Computed values

[r2SCAN+D3(BJ)] Pd3P2S8 (P-3m1), As replacing P, 1 out of 4: length of lattice vector a = 6.880 Å, unit-cell parameter c = 7.273 Å, average distance from the dopant site to its 4 nearest neighbors = 2.201 Å, relative change in mean atomic volume = 0.968 %
[PBE] LiAg (R-3m), (10-10) surface plane, slab thickness = 5.9 Å: WF = 3.63 eV
[r2SCAN+D3(BJ)] GeSe2 (I-42d) (remark: doubtful: it includes the strain energy of another functional's geometry): ΔEf = -0.29 eV atom⁻¹; vs lab value: GeSe2 (phase not stated): formation enthalpy -93.2 kJ/mol (298.15 K)
[PBEsol] rock-salt CsH, K replacing Cs, 1 out of 27: calculated largest eigenvalue gap in the neighborhood of the Fermi level = 2.062 eV, calculated gap between the highest occupied and lowest unoccupied levels = 2.062 eV; vs lab value: CsH (Fm-3m): band gap 4.4 eV (at zero pressure)
[PET-OMat-S (machine-learned potential)] Al2AsSb (Cm): isotropic shear modulus μ (Hill approximation) = 26.91 GPa, Young's modulus (Voigt–Reuss–Hill average) = 71.17 GPa
[vdW-DF-C09] YAgO2 (P6_3/mmc), N replacing O, 1 out of 16: total magnetization of the cell = 1 μ_B, maximum local spin moment = 0.521 μ_B
[optB86b-vdW] HfMo (Cmmm), (010) surface, 12.3 Å film: calculated energy gap = 0.00 eV
[PET-OMat-S (machine-learned potential)] Al2In2PAs2Sb (Cmmm): ΘD (elastic) = 228.4 K
[PBE] Hf2TiCN2 (Imm2), (010) surface plane, slab thickness = 9.0 Å: near-Fermi-level density of states (DOS, window half-width ≈ 0.2 eV) = 0.271 states/eV per atom
[PBEsol] WMoAl10 (P312): elastic stiffness constant C33 = 290.6 GPa, elastic stiffness constant C44 = 110.1 GPa, VRH Poisson's ratio = 0.190
[PBE] HfSi (P6_3/mmc), (11-20) surface plane, slab thickness = 13.1 Å: near-Fermi-level density of states (DOS, window half-width ≈ 0.2 eV) = 0.392 states/eV per atom
[LDA] TaNiAl2 (I-4m2), (100) surface, 9.4 Å film: WF = 4.45 eV
[PBEsol] PdNiGaAl (P4mm), (110) surface plane, slab thickness = 6.2 Å: near-Fermi-level density of states (DOS, window half-width ≈ 0.2 eV) = 0.461 states/eV per atom
[PBEsol] TaRe2 (I4/mmm), (110) surface plane, slab thickness = 8.9 Å: avg. NN distance rNN = 2.619 Å, slab thickness between the outermost nuclei = 6.898 Å, minimum interatomic distance = 2.583 Å
[PBE] HfZr2TiO8 (Pm), neutral H in an interstitial position, 24-atom simulation cell: largest displacement of a host atom = 0.433 Å
[PBE] Al4Sb2AsP (P-42m), Mg replacing Al, 1 out of 16 (remark: doubtful): substitution energy E_sub = 0.26 eV